DFT results

| crystal | symmetry | system | expt. | method | remark | result |
|---|---|---|---|---|---|---|
| TiRu2CN2 | P-3m1 | - | - | HSEsol | - | near-Fermi-level density of states (DOS, window half-width ≈ 0.2 eV) 0.297 states/eV per atom |
| Mn2InGa2 | #65 | - | - | PBEsol+SOC | not the ground state | net spin moment 1.11 Bohr magnetons per atom |
| BaIn2Te4 | #97 | - | - | DFT-PBEsol | - | heat of formation -0.74 eV/atom |
| PbSe2 (lead diselenide) | #140 | -0.75% biaxial strain in the (001) plane | - | GFN1-xTB (tight binding) | - | energy difference ΔE with respect to the unstrained lattice 1.178 meV atom⁻¹; mean in-plane stress σ_∥ (positive = tensile) -1.063 GPa |
| Al5N2P3 | #160 | - | - | BEEF-vdW | - | heat of formation -0.63 eV/atom |
| TaAgGa | #129 | - | - | DFT-r2SCAN | - | calculated energy band gap 0.00 eV |
| PbSbO2F | #11 | - | - | TASK | - | calculated energy band gap 3.81 eV |
| CsNa2TlCl4 | #10 | - | - | DFT-r2SCAN | - | lowest optical-branch frequency at the BZ center (negative for an imaginary mode) 30.09 cm^-1; average high-frequency dielectric constant 2.857; static refractive index n(0) averaged over directions 1.690 |
| Sn5SSe3Te | #160 | +0.75% uniaxial strain along [0001] | - | HISS | - | calculated direct band gap 0.462 eV; energy difference ΔE with respect to the unstrained lattice 0.089 meV atom⁻¹; applied uniaxial stress (σ > 0 for tension) 0.128 GPa |
| In2AlN3 | #186 | - | - | r2SCAN+D3(BJ)-ATM | - | volume 13.7 Å3/atom |
| TiCuB | #63 | -0.75% biaxial strain in the (001) plane | - | MACE-MPA-0 (machine-learned potential) | - | energy difference ΔE with respect to the unstrained lattice 1.198 meV atom⁻¹; mean in-plane stress σ_∥ (positive = tensile) -2.373 GPa |
| CdZnSi2As4 | #82 | - | - | PBE0 | - | volume 22.8 Å3/atom |
| Y2ZnAl | #38 | - | - | DFT (LDA) | doubtful: it includes the strain energy of another functional's geometry | ΔE (vs. Fm-3m phase) 48.93 meV atom⁻¹ |
| FePd2Cu | #123 | -1.5% uniaxial strain along [001] | - | rev-vdW-DF2 | - | net spin moment 0.87 Bohr magnetons per atom |
| NaSc2BiO6 | #146 | - | - | DFT-r2SCAN | - | static dielectric constant 14.1 |
| stibnite antimony(III) sulfide | #62 | -1% uniaxial strain along [001] | unstrained Sb2S3 (Pnma): smallest direct gap = 1.72 eV (single crystal, optical absorption) | rVV10 | - | calculated direct band gap 1.204 eV |
| PbCd2ZnSe4 | Pm | +2.4% biaxial strain in the (001) plane | - | SevenNet-0 (machine-learned potential) | - | volume 30.9 Å3/atom |
| YLuCo2C2 | #69 | - | - | DFT-HSE06 | doubtful | mixing energy relative to YCoC and LuCoC in the P42/mmc structure 2.618 meV atom⁻¹ |
| Mg2Si | Fm-3m | +2% biaxial strain in the (111) plane, other dimensions held | unstrained Mg2Si (fluorite, Fm-3m): smallest direct gap = 2.1 eV (Γ15 to Γ1 transition, from optical spectra) | DFT-HSE06 | - | calculated direct band gap 2.266 eV |
| Mg2HfZrN4 | #10 | +3.6% biaxial strain in the (010) plane, other dimensions held | - | PET-OMat-S (machine-learned potential) | - | energy difference ΔE with respect to the unstrained lattice 38.16 meV atom⁻¹; mean in-plane stress σ_∥ (positive = tensile) 13.73 GPa |
| Tl3VSeS3 | #160 | - | - | DFT-PBEsol | - | longitudinal wave velocity of the polycrystalline aggregate 2.465 km s⁻¹; polycrystalline transverse sound velocity 1.173 km s⁻¹; Debye temperature from elastic constants 132.1 K |
| TaPt2Se4STe | #8 | - | - | rVV10 | - | volume 23.1 Å3/atom |
| CsYBiH | #156 | - | - | SG4 | - | lowest optical-branch frequency at the BZ center (negative for an imaginary mode) 44.35 cm^-1 |
| CaLaSi2 | Amm2 | - | - | DFT-HSE06 | - | volume 24.6 Å3/atom |
| Hf6Nb2VIn3 | Cmmm | - | - | PET-OMat-S (machine-learned potential) | - | lowest optical-branch frequency at the BZ center (negative for an imaginary mode) 45.58 cm^-1 |
| Ag2ZnPbSe4 | #82 | on the lattice of Ag2ZnPbS4 | - | SevenNet-0 (machine-learned potential) | - | lowest optical-branch frequency at the BZ center (negative for an imaginary mode) -46.98 cm^-1 |
| 1T-SnSe2 | P-3m1 | +1.5% uniaxial strain along [11-20] | - | rVV10 | without LO-TO splitting | highest Γ-point phonon frequency 218 cm^-1 |
| Sn2AsSe | #166 | - | - | SCAN+rVV10 | - | heat of formation -0.15 eV/atom |
| AuPd | P3m1 | - | - | HSEsol+SOC | - | volume 15.7 Å3/atom |
| Sr2YAgF8 | #139 | - | - | DFT-PBEsol | - | heat of formation -3.49 eV/atom |
| VFe2 | #139 | - | - | DFT-PBEsol | doubtful | near-Fermi-level density of states (DOS, window half-width ≈ 0.2 eV) 0.664 states/eV per atom; Fermi velocity averaged over the Fermi surface 3.580 10⁵ m/s; spin polarization around the Fermi energy 4.91 %; shear modulus (VRH average) 96.15 GPa; E_VRH 250.6 GPa; C11 303.9 GPa |
| ordered In0.5Ga0.5N | #10 | - | - | r2SCAN+D3(BJ)-ATM | doubtful: it includes the strain energy of another functional's geometry | heat of formation -0.03 eV/atom |